Simulation summary

Task: estimate the DFT-PBEsol result for a neutral N vacancy defect (v_N) (next to 6 Zr) in Hf2Zr2CN3 (space group R-3m, rhombohedral) (32-atom simulation cell).
Answer: density of states N(E) averaged over approximately EF ± 0.4 eV 0.275 states/eV per atom

Task: estimate the DFT-r2SCAN result for HfTiSe4 (space group P-3m1).
Answer: density of states N(E) averaged over approximately EF ± 0.4 eV 0.169 states/eV per atom

Q: What does DFT-PBEsol give for a neutral Ni-on-Te antisite (Ni_Te) (next to 3 Ni) in PtNiTe2 (space group R3m, rhombohedral) (28-atom simulation cell)?
A: The density of states N(E) averaged over approximately EF ± 0.4 eV is 0.582 states/eV per atom.

Q: What does DFT-PBEsol give for neutral interstitial Si (Si_i) in tetragonal Pt2Si (24-atom simulation cell)?
A: The density of states N(E) averaged over approximately EF ± 0.4 eV is 0.384 states/eV per atom.